Computed values

Task: estimate the r²SCAN result for tetragonal Ba1 O20 Rb6 Si8 [P4/mbm].
Answer: density 3.55 g/cm³ and cohesive energy 5.64 eV/atom

Task: estimate the r²SCAN result for orthorhombic Ga5 In1 N6 [Pmc2_1].
Answer: volume 12.0 Å³ per atom

Task: estimate the r²SCAN result for tetragonal Bi5 In5 Pb2 Ta3 [P4/nmm].
Answer: net magnetic moment 0.00 μB per atom

Q: What does r²SCAN, of the electrons alone, at long wavelengths give for Sr8Be2GeSi5B4O28 [P1]?
A: The birefringence is 0.021 and the refractive index is 1.698.

Task: estimate the phonons alone in PBEsol, with the spins held in order, at 300 K result for GdMnNiCu3 [Amm2].
Answer: phonon-limited resistivity at 300 K 19.99 μΩ cm and phonon-limited mean free path of electrons at 300 K 11.3 nm

Task: estimate the r²SCAN+U result for trigonal Na2 O7 V3 [P-31c] (remark: the magnetic order is undecided).
Answer: largest atomic moment 0.73 μB, magnetisation 0.22 T and lead of parallel spins over the best other order 0.0 meV per magnetic atom

Q: What does HSE06 with spin-orbit coupling where it matters, at 300 K give for orthorhombic Ge1 Ru1 S1 [Pmn2_1]?
A: The density-of-states mass of the electrons in HSE06 is 0.86 mₑ.

Q: What does r²SCAN+rVV10 give for orthorhombic S2 Se1 Te1 W2 [Amm2]?
A: The volume is 20.9 Å³ per atom.

Task: estimate the r²SCAN+U result for cubic Be1 Co2 O4 [Fd-3m].
Answer: net magnetic moment 0.00 μB per atom

Q: What does r²SCAN give for IrBe2Al [Fm-3m]?
A: The bulk modulus is 189 GPa.

Task: estimate the r²SCAN+rVV10 result for rhombohedral Br8 I6 Zr7 [R3] (temperature: 300).
Answer: lattice thermal conductivity along c at 300 K by the Boltzmann equation in r2SCAN 1.13 W/(m K)

Q: What does PBEsol give for the (001) facet of tetragonal ordered Hf0.5Ti0.5N [I4_1/amd]?
A: The surface energy is 1.55 J/m².

Task: estimate the r²SCAN+rVV10 result for GeSbSe [C2/m].
Answer: density 5.33 g/cm³, energy above competing phases 65 meV/atom and cohesive energy 3.27 eV/atom

Task: estimate the r²SCAN result for the (10-2) facet of low tridymite (silica) [Cc] (remark: may be polar).
Answer: surface energy 2.09 J/m²
In the lab, SiO2 (phase not stated) shows a mean surface energy of 0.307 J/m² (silica).

Task: estimate the HSE06 result for β-gallium(II) sulfide.
Answer: calculated least direct gap 2.71 eV
In experiments on it, the smallest direct gap is 3.05 eV (hexagonal).

Q: What does r²SCAN give for the (0001) facet of rhombohedral Be2 Ni3 Si2 [R-3m] (no spin)?
A: The work function is 4.90 eV.